| Crystal | Symmetry | Theory | Highest phonon frequency ω_max [cm-1] | ⟨ω_ph⟩ [cm-1] | Equivalent Debye temperature for the first phonon frequency moment [K] | Maximum phonon gap [cm-1] | Energy of zero-point lattice vibrations [meV atom⁻¹] | Heat capacity per unit mass at constant volume and 298 K [J/(g K)] |
|---|---|---|---|---|---|---|---|---|
| MgNi₂IrO₆ (magnesium nickel iridium oxide) | R3 | r2SCAN+U | 700 | 375 | 719 | 27 | 69.7 | 0.436 |